DFT results

SevenNet-l3i5 (machine-learned potential) predicts that orthorhombic Ge1 O8 Zr3 [Pmmm] has a lowest optical phonon frequency at Γ (imaginary shown as negative) of -282.5 1/cm.
DFT (PBEsol) predicts that rhombohedral Ga1 In1 Mn2 Ni4 [R-3m] has a V/N of 12 Å³ per atom.
B3LYP predicts that hexagonal Al1 Ga1 O6 Sc2 [P-6m2] (uniaxial strain ∥ [1-100]: -2.25%, transverse dimensions constant) has a calculated band gap of 5.5 eV.
DFT (PBEsol) predicts that a sheet of SnZnSSe has a heat of formation of -0.4 eV atom⁻¹.
MACE-MPA-0 (machine-learned potential) predicts that Hf3CrN4 [Pm-3m] (remark: without LO-TO splitting) has a top zone-centre optical mode of 446 1/cm.
SevenNet-0 (machine-learned potential) gives monoclinic Cd1 Mn1 S1 Se1 [Cm] (-1.5% equibiaxial strain in (001)) an energy difference ΔE with respect to the unstrained lattice of 1.892 meV per atom and a mean in-plane stress (negative in compression) of -0.779 GPa.
EAM (force field) predicts that tetragonal Co2 Fe5 Ni2 Pd1 [P4/mmm] (+0.75% uniaxial strain parallel to [001]) (remark: doubtful: it relaxed to a cell whose proportions differ from the given one's by over 8%) has a V/N of 12 Å³ per atom.
DFT (PBE) gives tetragonal Ba1 H2 [P4_2/mnm] a calculated band gap of 2.0 eV.